{"compound": "orthorhombic BeC4O4·4H2O", "space_group": "Cmcm", "method": "r2SCAN+rVV10", "m*_DOS (electrons) [m_0]": 3.5, "N_c at 300 K [per cm³]": 1.6e+20, "CB1–CB2 separation [eV]": 0.00, "effective mass of a hole (m*_h) [m_0]": 8.2, "m*_DOS,h [m_0]": 15, "effective valence band density of states (300 K) [per cm³]": 1.4e+21}
{"compound": "orthorhombic Ca(AsF6)(BF4)", "space_group": "Pnma", "method": "r2SCAN", "calculated smallest valence-to-conduction band separation at the same k-point [eV]": 6.32}
{"compound": "monoclinic Ag2CdSiTe3S", "space_group": "Cm", "method": "HSE06", "calculated smallest valence-to-conduction band separation at the same k-point [eV]": 1.27, "calculated fundamental gap including spin–orbit effects [eV]": 1.14, "calculated min. direct gap (incl. SOC) [eV]": 1.16}
{"compound": "CeGa3(BO3)4", "space_group": "R32", "method": "HSE06", "calculated smallest valence-to-conduction band separation at the same k-point [eV]": 4.61}
{"compound": "monoclinic Ag5Hg4P8Cl5", "space_group": "C2/m", "method": "HSE06", "calculated smallest valence-to-conduction band separation at the same k-point [eV]": 2.25, "calculated fundamental gap including spin–orbit effects [eV]": 1.96, "calculated min. direct gap (incl. SOC) [eV]": 2.23}
{"compound": "tetragonal CaBePF", "space_group": "P4/nmm", "method": "r2SCAN", "nearest-neighbour Be–P distance [angstrom]": 2.24, "nearest-neighbour Ca–F distance [angstrom]": 2.30}
{"compound": "Na2TiVO5", "space_group": "Cmc21", "method": "r2SCAN+U", "a-axis electron effective mass [m_0]": 4.2, "m_e* along b [m_0]": 5.3}
{"compound": "orthorhombic Ca2Au3Zn", "space_group": "Pmm2", "method": "r2SCAN", "EFG tensor eigenvalue V_zz for Zn [×10²¹ V/m²]": 8.93, "(V_xx − V_yy)/V_zz at the Zn site": 0.08, "Zn NQCC (absolute value) [MHz]": 26.4, "highest NQR transition frequency for Zn [MHz]": 7.89}